First-principles data

AgHf (space group No. 129) by r2SCAN -> permittivity at 633 nm (ε1) 6.5, permittivity at 633 nm (ε2) 27
HfTi2Pt9 (space group P4/mmm) by r2SCAN -> permittivity at 633 nm (ε1) 27, permittivity at 633 nm (ε2) 40
Cu6PdMg12 (space group No. 204) by r2SCAN -> permittivity at 633 nm (ε1) -26, permittivity at 633 nm (ε2) 15
In2Sn2Bi3 (space group Cmmm) by r²SCAN+rVV10 -> permittivity at 633 nm (ε1) -32, permittivity at 633 nm (ε2) 17
InPtMg3 (space group No. 12) by r2SCAN -> permittivity at 633 nm (ε1) -11, permittivity at 633 nm (ε2) 21
SmPt3B (space group P4mm) by r2SCAN -> permittivity at 633 nm (ε1) 2.6, permittivity at 633 nm (ε2) 37
ZrLa4N5 (space group No. 79) by r2SCAN -> permittivity at 633 nm (ε1) 6.5, permittivity at 633 nm (ε2) 2.2
RuNbP (space group No. 62) by r2SCAN -> permittivity at 633 nm (ε1) 9.3, permittivity at 633 nm (ε2) 31
Mn2Ru (space group Fd-3m) by r2SCAN -> permittivity at 633 nm (ε1) 4.8, permittivity at 633 nm (ε2) 35
Ga3Rh4La2Ca (space group No. 115) by r2SCAN -> permittivity at 633 nm (ε1) 6.1, permittivity at 633 nm (ε2) 21
Sn6InRu4 (space group No. 121) by r2SCAN -> permittivity at 633 nm (ε1) 13, permittivity at 633 nm (ε2) 15
Sn4Rh4Sr3 (space group No. 217) by r2SCAN -> permittivity at 633 nm (ε1) 1.3, permittivity at 633 nm (ε2) 12
Ga2NiTi3C (space group No. 227) by r2SCAN -> permittivity at 633 nm (ε1) 0.42, permittivity at 633 nm (ε2) 19
Pt2Sc (space group No. 12) by r2SCAN -> permittivity at 633 nm (ε1) 3.7, permittivity at 633 nm (ε2) 22
Zn3AuCa (space group No. 63) by r2SCAN -> permittivity at 633 nm (ε1) -21, permittivity at 633 nm (ε2) 15
RuW2Ta3 (space group No. 123) by r2SCAN -> permittivity at 633 nm (ε1) 1.2, permittivity at 633 nm (ε2) 30
GaIrTi2 (space group No. 216) by r2SCAN -> permittivity at 633 nm (ε1) 21, permittivity at 633 nm (ε2) 31
PdBaSi (space group No. 198) by r2SCAN -> permittivity at 633 nm (ε1) 6.8, permittivity at 633 nm (ε2) 18
Pd6CuIn5 (space group Immm) by r2SCAN -> permittivity at 633 nm (ε1) -6.2, permittivity at 633 nm (ε2) 5.1
Au4Ca2SrBa (space group No. 166) by r2SCAN -> permittivity at 633 nm (ε1) -6.1, permittivity at 633 nm (ε2) 6.2
MgY2CaO (space group No. 123) by r2SCAN -> permittivity at 633 nm (ε1) 3.5, permittivity at 633 nm (ε2) 17
SnPt5 (space group No. 12) by r2SCAN -> permittivity at 633 nm (ε1) -10, permittivity at 633 nm (ε2) 24
Sn3GaAg12 (space group No. 123) by r2SCAN -> permittivity at 633 nm (ε1) -17, permittivity at 633 nm (ε2) 5.9
Ni4Cu3LaO12 (space group No. 204) by r²SCAN+U -> permittivity at 633 nm (ε1) 1.7, permittivity at 633 nm (ε2) 7.9